Calculated properties

Formula, Space group, Functional, Result
NiPdSn4, "P4/mmm, #123", DFT (r2SCAN), imaginary part of the interband dielectric function at 3 eV 14; imaginary part of the interband dielectric function at 5 eV 7.0
Ti6ON2, P-31m, DFT (r2SCAN), imaginary part of the interband dielectric function at 3 eV 13; imaginary part of the interband dielectric function at 5 eV 7.8
Hf4AlC2Bi, P-6m2, DFT (r2SCAN), imaginary part of the interband dielectric function at 0.5 eV 63; imaginary part of the interband dielectric function at 0.75 eV 47; imaginary part of the interband dielectric function at 1 eV 28; imaginary part of the interband dielectric function at 1.25 eV 25; imaginary part of the interband dielectric function at 1.5 eV 22; imaginary part of the interband dielectric function at 2 eV 16
La2Ag5Al5, "Pmmm, #47", DFT (r2SCAN), imaginary part of the interband dielectric function at 3 eV 13; imaginary part of the interband dielectric function at 5 eV 6.7
Zr2Pd9Ga, "P4/mmm, #123", DFT (r2SCAN), imaginary part of the interband dielectric function at 3 eV 18; imaginary part of the interband dielectric function at 5 eV 8.3
Hf4SiC2S, "P-6m2, #187", DFT (r2SCAN), imaginary part of the interband dielectric function at 3 eV 11; imaginary part of the interband dielectric function at 5 eV 7.8
Sr2AuZn4Ga3, "P-4m2, #115", DFT (r2SCAN), imaginary part of the interband dielectric function at 0.5 eV 92; imaginary part of the interband dielectric function at 0.75 eV 42; imaginary part of the interband dielectric function at 1 eV 32; imaginary part of the interband dielectric function at 1.25 eV 23; imaginary part of the interband dielectric function at 1.5 eV 19; imaginary part of the interband dielectric function at 2 eV 19
Ca2Ni4InAs3, P-4m2, DFT (r2SCAN), imaginary part of the interband dielectric function at 3 eV 7.0; imaginary part of the interband dielectric function at 5 eV 7.2
YPtIn5, "P4/mmm, #123", DFT (r2SCAN), imaginary part of the interband dielectric function at 3 eV 16; imaginary part of the interband dielectric function at 5 eV 5.7
HfTi4Mn, "C2/m, #12", DFT (r2SCAN), imaginary part of the interband dielectric function at 0.5 eV 72; imaginary part of the interband dielectric function at 0.75 eV 46; imaginary part of the interband dielectric function at 1 eV 38; imaginary part of the interband dielectric function at 1.25 eV 37; imaginary part of the interband dielectric function at 1.5 eV 30; imaginary part of the interband dielectric function at 2 eV 28
CaIrAl2, Cmcm, DFT (r2SCAN), imaginary part of the interband dielectric function at 3 eV 8.8; imaginary part of the interband dielectric function at 5 eV 4.8
CaSc2Zn3, "P4/mmm, #123", DFT (r2SCAN), imaginary part of the interband dielectric function at 0.5 eV 63; imaginary part of the interband dielectric function at 0.75 eV 26; imaginary part of the interband dielectric function at 1 eV 19; imaginary part of the interband dielectric function at 1.25 eV 15; imaginary part of the interband dielectric function at 1.5 eV 17; imaginary part of the interband dielectric function at 2 eV 12
CoN2Se2, C2/m, r²SCAN+rVV10, imaginary part of the interband dielectric function at 3 eV 7.1; imaginary part of the interband dielectric function at 5 eV 2.6
YMg2, "Fd-3m, #227", DFT (r2SCAN), imaginary part of the interband dielectric function at 0.5 eV 121; imaginary part of the interband dielectric function at 0.75 eV 47; imaginary part of the interband dielectric function at 1 eV 34; imaginary part of the interband dielectric function at 1.25 eV 17; imaginary part of the interband dielectric function at 1.5 eV 9.9; imaginary part of the interband dielectric function at 2 eV 8.9
SrCaPd, Pnma, DFT (r2SCAN), imaginary part of the interband dielectric function at 3 eV 6.6; imaginary part of the interband dielectric function at 5 eV 4.1
Ca3ZnIn2, "Cmmm, #65", DFT (r2SCAN), imaginary part of the interband dielectric function at 3 eV 7.9; imaginary part of the interband dielectric function at 5 eV 4.5
LaAgZn, "Pnma, #62", DFT (r2SCAN), imaginary part of the interband dielectric function at 0.5 eV 116; imaginary part of the interband dielectric function at 0.75 eV 65; imaginary part of the interband dielectric function at 1 eV 47; imaginary part of the interband dielectric function at 1.25 eV 30; imaginary part of the interband dielectric function at 1.5 eV 22; imaginary part of the interband dielectric function at 2 eV 13
HfFeCoB2, "I-4m2, #119", DFT (r2SCAN), imaginary part of the interband dielectric function at 3 eV 14; imaginary part of the interband dielectric function at 5 eV 7.7
Zr3TiC2Se2, "P3m1, #156", DFT (r2SCAN), imaginary part of the interband dielectric function at 3 eV 8.7; imaginary part of the interband dielectric function at 5 eV 11
V2RhIr9, "P4/mmm, #123", DFT (r2SCAN), imaginary part of the interband dielectric function at 3 eV 24; imaginary part of the interband dielectric function at 5 eV 8.4
AgAu6, P4/mmm, DFT (r2SCAN), imaginary part of the interband dielectric function at 3 eV 7.9; imaginary part of the interband dielectric function at 5 eV 4.8
AgIn3Sn2, Cmmm, DFT (r2SCAN), imaginary part of the interband dielectric function at 3 eV 5.8; imaginary part of the interband dielectric function at 5 eV 1.6
Sr3Ag2In3, "Cmcm, #63", DFT (r2SCAN), imaginary part of the interband dielectric function at 0.5 eV 82; imaginary part of the interband dielectric function at 0.75 eV 50; imaginary part of the interband dielectric function at 1 eV 27; imaginary part of the interband dielectric function at 1.25 eV 20; imaginary part of the interband dielectric function at 1.5 eV 19; imaginary part of the interband dielectric function at 2 eV 13
CaAgO2, "C2/m, #12", DFT (r2SCAN), imaginary part of the interband dielectric function at 3 eV 2.5; imaginary part of the interband dielectric function at 5 eV 2.5